Simulation summary

We ran rev-vdW-DF2 on Ir(EtCp)(cod) adsorbed on Ir(100) (cod: 1,5-cyclooctadiene) and found that its smallest bond length between C of the adsorbate and Ir of the surface is 2.15 Å, its longest C-C bond length in the adsorbate is 1.54 Å and its max. Ir-C bond length (adsorbate) is 2.50 Å.